Computed values

Q: What does r²SCAN+rVV10 give for the TiN(110)–1L SnS2 interface (remark: the sheet didn't stay whole)?
A: The unrelaxed interfacial cleavage energy is 4.940 J/m^2, the equilibrium interlayer distance deq is 2.333 angstrom, the work function Φ of the contact is 3.105 eV and the vacuum level shift on adding the 2D layer is 2.414 eV.

Task: estimate the r²SCAN+rVV10 with dielectric-dependent hybrid r²SCAN band edges result for F-43m CuBr(110) with a F-43m SiGe(110) overlayer (remark: not checked against measurements).
Answer: barrier height for holes going from SiGe to CuBr 0.97 eV and barrier height for electrons going from CuBr to SiGe -0.70 eV

Q: What does r²SCAN+rVV10 give for a film of Fm-3m Pt(110) on P63/mcm Hf5Ge3(10-10)?
A: The work per unit area to separate the interface into two free surfaces is 5.81 J/m^2, the minimum distance across the interface d_min is 2.46 angstrom and the interfacial contact potential is 1.69 eV.

Q: What does r²SCAN+rVV10 give for rhombohedral oxyfluoride-type YOF(0001) with a Re(0001) overlayer (remark: this method failed a lab check: a work of adhesion's change between two substrates)?
A: The reversible work per unit area to separate the interface into two free surfaces is 0.59 J/m^2, the work of adhesion (limited to the metal's work of cohesion) is 0.59 J/m^2 and the Young's contact angle is 145 °.